Q: What does HSE06 on r2SCAN geometries give for an In atom (bonded to 6 O; to 4 O without the defect; 3.94 Å from the defect) at an O vacancy holding one H (charge +1; as H on metal; the missing O was bonded to 3 In; nearest metals In at 2.0 Å, In at 2.3 Å, In at 3.4 Å, In at 3.6 Å and In at 3.8 Å) in In-Zn-O in the amorphous phase (In:Zn at. ratio 2:1) (remark: such values missed their lab check, which had only other elements; a learned potential made the glass)?
A: The ¹¹⁵In C_Q is 262 MHz.

Task: estimate the optB88-vdW//rev-vdW-DF2 result for the elementary step AlI3* → AlI2* + I* on Al3Sc(111) (Al/Sc termination, N(CH3)2 precoverage 4.3 nm⁻²) (supercell area of 1.16 nm²) (remark: the same calculation in rev-vdW-DF2 missed its lab check on clean surfaces' barriers; the layer rearranges into a higher form than its reference, and a lower one may exist; it binds differently on the clean surface).
Answer: E_TS(covered) − E_TS(clean), both relative to the gas phase 2.08 eV